Simulation summary

r2SCAN+rVV10 predicts that In1 S3 Sb1 (#12) has an enthalpy of formation of -0.46 eV atom⁻¹.
r2SCAN+U and HSE06 gives alpha-MnMoO4-type CrVO4 (C2/m) a highest polar longitudinal optical phonon frequency of 1043 1/cm.